Calculated properties

According to r2SCAN on r2SCAN+rVV10 geometries, a surface Mo atom (bonded to 10 Mo, and to N of the adsorbate; 0.1 Å above the adsorbate-free surface's top heavy atom; one of 2 alike) beside the adsorbed product of the step SiMe3* → SiMe2* + Me* (earlier: SiMe3(NMe2) dissociates at its bond to NMe2) on bare Mo(110) (coverage 0.89 per nm²) (remark: the product may have lower forms) has a Bader charge on Mo in the ground state of 0.26 e and a final-state Bader charge of Mo, including the core-hole charge of -0.18 e.